DFT results

Formula & Symmetry & System & Theory & Remark & Smallest-magnitude principal value of the ¹¹⁵In hyperfine tensor [MHz] & ¹¹⁵In A-tensor principal component (middle in magnitude) [MHz] & Largest-magnitude principal value of the ¹¹⁵In hyperfine tensor [MHz] \\
\hline
InGaZnO4 & P2/m & Zn on Ga's site, Ga and Zn ordered in rows, charge 0, spin 1/2, about Cs symmetry, nucleus: In with 6 O at 2.15 to 2.25 Å, 3.15 Å from the atom with the most spin & HSE & the isotropic part lacks core polarization & -12.3 & -12.5 & -13.6 \\
bixbyite In2O3 & Ia-3 & Mg on In's site next to a vacancy of In, charge -1, spin 1/2, on the In site with 6 O at a mean 2.18 Å and the In site with 6 O at a mean 2.19 Å, about C1 symmetry, nucleus: In with 6 O at 2.11 to 2.47 Å, 2.47 Å from the atom with the most spin & HSE & the isotropic part lacks core polarization & -36.0 & -36.8 & -37.7 \\